First-principles data

When Sr-doped anatase TiO2 with 1 Sr on the Ti sublattice and 2 H at interstitial sites per 16 f.u. (stress-free C2 cell, most stable atomic arrangement found, axes from the ideal anatase lattice (a ≤ b), evaluated for a single domain at 0 K with strain clamped) is calculated with DFT-PBEsol (remark: the same calculation in r2SCAN+rVV10 missed its lab check), the smallest principal component of the static permittivity tensor is 28.2, the middle principal value of the diagonalised static permittivity tensor is 44.8 and the largest principal component of the total (electronic + ionic) static dielectric tensor is 47.5.

When CHC(C)O(ads) → CC(C)O(ads) + H(ads) on the Mo(111) surface is calculated with optB88-vdW//rev-vdW-DF2 (remark: not checked against measurements), the ΔE_rxn (species adsorbed separately) is 0.39 eV.

We ran optB88-vdW//r²SCAN+rVV10 on the reaction Ru(C6H6)(chd) → C12H13Ru* + H* (by C-H scission; Ru(C6H6)(chd) = (benzene)(1,3-cyclohexadiene)ruthenium) at a full inhibitor layer of (dimethylamino)trimethylsilane (bound by SiMe3(NMe2) → SiC5H14N* + ½ H2; 1.9 per nm²), less one molecule per cell, on clean Ru(0001) (supercell area of 1.57 nm²) (remark: not checked against measurements; a higher saddle may lie on the way) and found that its energy of the transition state with respect to the separated reactants is -1.65 eV, its Ea from the adsorbed state is 0.10 eV and its transition-state energy difference between the inhibited and uninhibited surfaces (inhibited − uninhibited, each at its best site) is 0.81 eV.

We ran scalar-relativistic r²SCAN on the magnesium–cobalt neutral-atom pair in isolation (spin-polarized (unrestricted), lowest state found) and found that its net number of unpaired spins at a separation of 2.2 Å is 3.

When the Al interstitial migrating along the Σ3 (112)[1-10] symmetric tilt boundary of a bicrystal of CsCl-type NiAl is calculated with DFT-PBEsol (remark: not checked against measurements; the defect's lowest form includes an antisite, and might come apart), the defect formation energy at the boundary minus that of the same defect in bulk NiAl is -1.43 eV.

When SiO2 in P3_121, #152 (α-quartz phase, sheared on the (01-11) plane in the [2-1-10] direction, remaining stresses relaxed to zero) is calculated with DFT-r2SCAN (remark: the indices depend on the axes' setting, which may be turned 180° about c from the usual one), the shear modulus G at small strain is 27.8 GPa.

We ran DFT-PBEsol on the band of the bend of OH bonded to Ga (the lower in wavenumber of 2 such; one mode per cell) on a-InGaZnO4 terminated by OH at an areal density of 6.9 nm⁻² (simulation cell of 1.2 nm²) (remark: not checked against measurements; one small patch, and a learned potential made the glass) and found that its IR intensity per cell with the field normal to the surface is 29 km/mol.

When monoclinic (P21/c) ZrO2 with N on 3.12% of the anion sites and F on 3.12% of the anion sites (σ = 0, Zr32O60N2F2 supercell) is calculated with r²SCAN+rVV10, the angle between the a and c axes of the monoclinic cell (β) is 99.4 degrees and the V/N_cation is 35.24 Å³.

When an inhibitor layer of (3-aminopropyl)triethoxysilane (bound by APTES → SiC9H22NO3* + H*, opening a bond of the surface) on amorphous Si3N4 with 4.3 NH2 and 4.3 NH per nm² (1.16 nm² cell) is calculated with optB88-vdW//r²SCAN+rVV10 (remark: r2SCAN+rVV10 missed its lab check on layers' densities and losses; one patch of a glass that a learned potential made; sensitive to the site; the slab has a lower form; this layer may not form), the stepwise reaction energy per added molecule for a coverage increase from 0 to 0.9 molecules/nm² is -1.68 eV, the stepwise reaction energy per added molecule for a coverage increase from 0.9 to 1.7 molecules/nm² is -2.07 eV and the stepwise reaction energy per added molecule for a coverage increase from 1.7 to 2.6 molecules/nm² is -1.31 eV.

We ran rev-vdW-DF2 on N_Se point defect in suspended monolayer 1T-HfSe2 (remark: depends on the cell's size; a lower bound, as the guest's own compounds aren't counted; not checked against measurements) and found that its E^f(q = 0) at the Hf-rich limit, N chemical potential set by gaseous N2 is -1.75 eV and its E^f(q = 0) at the Se-rich limit, N chemical potential set by gaseous N2 is 0.17 eV.

We ran DFT-HSE06 on N substituting for O, with F added, near the a-Al2O3/a-InGaZnO4 interface (at a depth of 2.5 Å in amorphous InGaZnO4 from interface 1) (remark: one site in one model; shallow levels aren't counted; includes a wider rearrangement of the stack) and found that its stable charge state at the a-InGaZnO4 VBM is 2 e and its q(EF = E_CBM), a-InGaZnO4 is -2 e.

We ran DFT-r2SCAN on one impact of a neutral 25 eV Ar atom on one-layer-thick 2D MoS2 (incident along the normal, aimed at a point 0.1 Å from the highest Mo atom, on a line that passes 1.77 Å from S at the top and 1.80 Å from S at the top, slab at 0 K, at the moment of the greatest force on the projectile) (remark: not checked against measurements; one trajectory, not a mean) and found that its PE vs. resting slab + distant projectile is 17.53 eV.

When N on O's site next to Si on In's site in bixbyite In2O3 in Ia-3 (charge +1, spin 1/2, on the In site with 6 O at a mean 2.19 Å, about C1 symmetry, nucleus: O with 1 Si at 1.68 Å and 2 In at 2.47 to 2.48 Å, 2.74 Å from the atom with the most spin) is calculated with PBEsol on HSE06 geometries (remark: this charge is never the stable one), the ¹⁷O hyperfine coupling (Axx + Ayy + Azz)/3 is -6.49 MHz, the anisotropic ¹⁷O hyperfine coupling constant b (A∥ = a + 2b) is -9.01 MHz, the quadrupolar coupling constant χ of oxygen-17 is -4.17 MHz and the Voronoi spin population of the atom is 0.054 electrons.

When slip by 1/3[-12-10] on (10-10) in GaAs in P63mc (between atomic planes 1.15 Å apart, between its closer planes) is calculated with LDA on r²SCAN geometries (remark: not checked against measurements), the unstable stacking fault energy γ_usf with in-plane relaxation also allowed is 1683 mJ/m².

When the reaction OH* + MeSO3H → O3SMe* + H2O (surface group's replacement) on hydroxylated MgO(111), with 13.1 bridging OH per nm² (0.91 nm² cell) is calculated with ωB97M-V//r²SCAN+rVV10 (remark: not checked against measurements; a higher saddle may lie on the way; a lower path may exist; the saddle covers only a later part of the step; the saddle may be that of another motion), the activation barrier relative to the start of the reaction pathway is 0.98 eV, the ETS − E(separated reactants) is -0.64 eV and the Ea,rev (from an intermediate) is 1.13 eV.

When the metal atom (of those within 4 Å) whose 1s level changes most at an O vacancy (charge +2) in amorphous multicomponent oxide with In, Ga and Zn cations in a mole ratio of 2:1:1 is calculated with HSE06 ΔSCF on r²SCAN geometries (remark: not checked against measurements; a learned potential made the glass; without the cell's charged background, about 0.2 eV higher per unit of positive charge; some sites aren't minima in HSE06; most sites include a lasting rearrangement of the glass), the Zn 2p binding energy minus its mean value in the defect-free film (averaged over 9 Zn sites) is 0.33 eV, the minimum Zn 2p core-level binding-energy shift over 9 Zn sites (relative to the Zn mean in the defect-free film) is 0.13 eV and the maximum ΔEB(Zn 2p) over 9 Zn-occupied sites, referenced to the mean for Zn in the defect-free film is 0.61 eV.

When the wet-etch step in which HF in water breaks the V-O bond of the V2O5 cluster model VO(OH)2-OVO(OH)2 (1 M etchant, 3 more waters treated explicitly, bond from the metal to the incoming group forms first) is calculated with PBE0-D3(BJ)/SMD//B3LYP-D4 (remark: this method missed its lab check; includes the metal's uptake of water; the metal may hold too few waters; forms with a further bridge, which can be much lower, were left out), the complexation free energy at 25 °C (reactant complex minus separated reactants) is 19.0 kJ mol⁻¹, the Gibbs free energy of the first transition state (V-F bond formation) relative to the separated reactants at 25 °C is 35.6 kJ mol⁻¹, the ΔG of the intermediate vs. separated reactants (bond intact, new ligand other than H2O on the metal, 25 °C) is -8.9 kJ mol⁻¹, the ΔG of TS2 vs. separated reactants (V–O cleavage, 25 °C) is 54.4 kJ mol⁻¹ and the ΔG of the product complex vs. separated reactants (25 °C) is 22.8 kJ mol⁻¹.

When a Ga atom (neighbours O at 1.81, 1.81, 1.85 and 1.86 Å; nearest metal Zn at 2.86 Å; 4.75 Å from the defect) at an O vacancy (charge +1; the missing O was bonded to 1 Ga and 2 Zn; nearest metals Ga at 1.8 Å, Zn at 2.1 Å, Zn at 2.2 Å, Ga at 2.9 Å and Ga at 3.3 Å) in gallium zinc oxide (amorphous, 1 Ga per 1 Zn) is calculated with DFT-r2SCAN (remark: not checked against measurements; a learned potential made the glass; this method's Ga and In couplings were 30 to 70% too small in two measured radicals; the isotropic part lacks core polarization; this form is never the stable one in HSE06), the isotropic hyperfine parameter for ⁶⁹Ga is 108 MHz, the ⁶⁹Ga hyperfine tensor eigenvalue closest to zero is 102 MHz, the intermediate-magnitude principal value of the ⁶⁹Ga hyperfine tensor is 103 MHz and the largest-magnitude principal component of the gallium-69 hyperfine interaction is 120 MHz.

We ran DFT-PBEsol on TiSi2 in Fddd, #70 (structure type C54, axis convention c > a > b, tensile axis [101], other σij = 0) and found that its true tensile stress at 15% strain is 22.6 GPa, its true tensile stress at 15.8% strain is 22.7 GPa, its true tensile stress at 17.5% strain is 22.3 GPa and its true tensile stress at 20% strain is 19.4 GPa.

When the polar dissociation of an isolated BClI2 molecule to BClI⁺ and I⁻ by electron impact is calculated with PBE0-D3(BJ)//ωB97X-D3(BJ) (remark: not checked against measurements), the thermochemical threshold at 0 K is 7.52 eV.

When a free-standing (110) film of 8 cation layers cut from polar orthorhombic (Pca21) ZrO2 (polar axis c, with 3 H2O taken up on each face per 37 Å² cell) is calculated with PBEsol on r²SCAN+rVV10 geometries (remark: the same calculation in r2SCAN+rVV10 missed its lab check), the E_surf (mean of both faces, relative to the crystal and free H2O at 0 K) is -0.41 J/m2 and the adsorption energy per H2O relative to the bare film (negative if favorable) is -1.496 eV.

When the band of the rock of CH3 bonded to Si (mixed with the antisymmetric Si-C stretch of CH3 bonded to Si; the 2nd highest in wavenumber of 3 such; 2 modes per cell) at the reacting site after the step O-H* + SiMe3(NMe2) → O-SiMe3* + HNMe2 on OH/H-terminated Ge(100)-(2×1) (one of each per dimer, all OH on the same side of the dimer row) (simulation cell of 1.3 nm²) is calculated with r²SCAN+rVV10 (remark: not checked against measurements; this method's intensities are noisy on Si and Ge, and weak ones by twofold or more; the product may have lower forms), the IR intensity per cell with the field normal to the surface is 3.7 km/mol.

When the point defect B_C in 3C-SiC in F-43m, #216 (3C polytype, charge 0, spin 1/2, about C1 symmetry, nucleus: Si with 3 C at 1.87 to 1.88 Å and 1 B at 2.02 Å, 2.02 Å from the atom with the most spin) is calculated with DFT-HSE06 (remark: the isotropic part lacks core polarization), the ²⁹Si HFC Axx (principal value of smallest magnitude) is -18.2 MHz, the ²⁹Si principal hyperfine coupling constant (intermediate in magnitude) is -19.1 MHz and the ²⁹Si HF tensor principal value Aii (largest in magnitude) is -99.7 MHz.

When the reaction Mo((CH3)3CN)2(N(CH3)2)2* + H* → Mo((CH3)3CN)2(N(CH3)2)* + HN(CH3)2* on Si-terminated Mo3Si(110) is calculated with r²SCAN+rVV10//rev-vdW-DF2 (remark: this method puts whole depositions too far uphill), the ΔE_rxn (species adsorbed separately) is -1.08 eV.

We ran RPBE//rev-vdW-DF2 on Cp adsorbed on Rh(111) (remark: the same calculation in rev-vdW-DF2 missed its lab check) and found that its formation energy with CH4(g) and H2(g) as reference states is 5.55 eV.

When gaseous Ti(C5Me5)Et3 is calculated with PBE0-D3(BJ), the μ is 1.97 D, the HOMO energy, E_HOMO is -6.31 eV, the computed HOMO-LUMO separation is 5.35 eV, the ZPE is 1088.2 kJ mol⁻¹, the S° at T = 298 K is 678 J/(mol K) and the harmonic wavenumber of the strongest infrared band is 3042 cm^-1.

We ran ωB97M-V/SMD//B3LYP-D4 on H2PO4⁻-promoted Si–O bond hydrolysis of the SiO2 cluster model SiF3-OSi(OH)3 in water (plus 3 explicit H2O, etchant conc. 1 M, proceeding associatively) (remark: this method missed its lab check; a lower path may exist) and found that its in vacuo electronic energy contribution to the free energy of activation at 25 °C is 115.1 kJ mol⁻¹, its implicit-solvent correction to the activation free energy at 25 °C is -65.6 kJ mol⁻¹, its ZPE part of the Gibbs barrier (25 °C) is -1.8 kJ mol⁻¹, its thermal enthalpy part of the Gibbs energy barrier at 25 °C is 1.3 kJ mol⁻¹ and its entropic contribution (−TΔS‡) to the Gibbs free energy of activation at 25 °C is -3.4 kJ mol⁻¹.

When an unsaturated bond on a Ge atom bonded to three other Ge atoms, close to the interface of Al2O3 on Ge(001) (0.3 Å into the Ge from interface 1, the upper (001) face of Ge against Al2O3, Fermi level at the VBM of Ge, against H2 molecules) is calculated with DFT-r2SCAN (remark: one site in one model; not checked against measurements), the E_f from the H-passivated site, q = -1 is 0.50 eV.

When the reaction SiHOCH3* → SiOCH3* + H* on Si-terminated HfSi(210) (axes b < c < a) is calculated with r²SCAN+rVV10//rev-vdW-DF2 (remark: the same calculation in rev-vdW-DF2 missed its lab check), the activation barrier relative to the adsorbed reactant is 0.63 eV.

When anatase TiO2 with 2 Lu for Ti and 1 O vacancy in 12 formula units (lowest arrangement found, stress-free) is calculated with HSE06 on r²SCAN+rVV10 geometries (remark: the same calculation in r2SCAN+rVV10 missed its lab check; the rutile cell can't hold a distortion that may lower it; these methods wrongly put other TiO2 phases below rutile), the total energy with respect to the rutile phase is -99.0 meV per formula unit.

We ran DFT-PBEsol on ZrO2:(Al,Nb) in the polar Pca2₁ phase, on 12.5% and 12.5% of cation sites respectively (zero stress, single Zr24Al4Nb4O64 SQS, single domain, axis 1 ∥ long axis, axis 3 ∥ P (fluorite reference)) (remark: not checked against measurements) and found that its piezoelectric coefficient e33 is -1.72 C m⁻², its piezoelectric coefficient e31 is -2.82 C m⁻², its piezoelectric coefficient e32 is -2.08 C m⁻², its piezoelectric coefficient e15 is -0.49 C m⁻² and its piezoelectric coefficient e24 is 0.76 C m⁻².

When the gas-phase reaction Ru(cyclo[CHCHCHCHN])(EtCp) + Si(NH2)4 → Ru(NHSi(NH2)3)(EtCp) + cyclo[CHCHCHCHNH] (second reactant: a molecular model of an amino group; surface modeled: silicon nitride) is calculated with r²SCAN-D4//ωB97X-D3(BJ) (remark: not checked against measurements; the new group bends back onto the metal, which a surface may not allow), the heat of reaction ΔH at 298 K is 98.8 kJ mol⁻¹.